1. YN, (001)-cut slab, about 15 Å thick, with La for the outermost Y: DFT (LDA) (remark: doubtful: the gap is so narrow that the bands may be crossed or inverted) calculated smallest direct gap 0.111 eV
2. rhombohedral InGaS2 [R3m], ultrathin sheet, 3 layers: PBE+D3(BJ) (remark: doubtful) CBM depth below vacuum 5.11 eV
3. TaWGe2Si2 [C2/m], (100) surface, 8.2 Å film: DFT (PBE) E_vac − E_F 4.32 eV
4. tetragonal AgCuIn4 [I422], (100) slab, 10.2 Å film: SevenNet-0 (machine-learned potential) surface energy σ 0.39 J/m2
5. L10 AgPd [P4/mmm]: DFT (r2SCAN) electronic density of states near the Fermi level (within about 0.4 eV) 0.488 states/eV per atom
6. orthorhombic NbMnP [Pnma], (010) slab, 3.6 Å film: DFT (PBE) net magnetic moment μ 0.55 μB per atom
7. rhombohedral ScIn3AlN5 [R3m], O_N (site 5 of 5), 1 in 15: DFT (PBEsol) cell parameter a 3.430 Å, cell parameter along the c axis 42.24 Å, avg. dopant–NN distance (4 neighbors) 2.168 Å, ΔV/V (per-atom volumes) 0.925 %
8. tetragonal Cu2Al3 [I4/mmm], (101) slab, 8.2 Å film: DFT (PBEsol) surface energy σ 1.32 J/m2
9. tetragonal Cd2ZnTe3 [I-4m2], (100) slab, 6.7 Å film: DFT (PBEsol) CBM depth below vacuum 3.70 eV
10. TaC [F-43m], (110) surface, 10.2 Å film: DFT (PBEsol) mean nearest-neighbour (NN) spacing 2.038 Å, film thickness t from the outermost nuclear positions 8.594 Å, shortest nearest-neighbor distance 2.006 Å
11. monoclinic Cd3HgTeS3 [Cm]: DFT (PBEsol) theoretical density 5.833 g/cm^3, mean nearest-neighbour (NN) spacing 2.564 Å, cell parameter a 15.68 Å, b lattice parameter 4.260 Å, cell parameter along the c axis 7.319 Å, β (conventional cell) 117.5 °
12. Sn2SiGe3 [P3m1], neutral Si vacancy (next to 4 Sn), 36-atom cell, from the pure elements: MACE-MPA-0 (machine-learned potential) defect formation enthalpy ΔH_f 0.96 eV